{"compound": "InB₄AsSb₄", "space_group": "R3m", "method": "PBEsol", "electronic DOS in a window of about ±0.2 eV centered on the Fermi energy [states/eV per atom]": 0.235}